Computed values

HSE06 gives monoclinic AuCrTe2 in Cm (remark: not the ground state) a calculated band gap of 0.00 eV. HSE06 predicts that tetragonal Ru2MoNiAl4 in P4mm has a calculated band gap of 0.00 eV. HSE06 predicts that orthorhombic BaAg2ZnSn in Imm2 has a calculated band gap of 0.00 eV. evGW0@r²SCAN predicts that monoclinic LaSc3As4Se4 in Pm ((010) plane strained biaxially by +1.5%) has a calculated band gap of 0.41 eV. PBEsol predicts that tetragonal TiPt7 in I4/mmm ((001) plane strained biaxially by -0.5%) has a calculated band gap of 0.00 eV. HISS gives C14 Laves phase TiCr2 (under biaxial strain of -3% in the (0001) plane, other dimensions fixed) a calculated band gap of 0.00 eV. r²SCANh predicts that rhombohedral LiLu2FeO6 in R-3 (120° magnetic spiral) has a calculated band gap of 2.25 eV. optB88-vdW+SOC predicts that B20 CrGe in P213 (spins parallel) has a calculated band gap of 0.00 eV.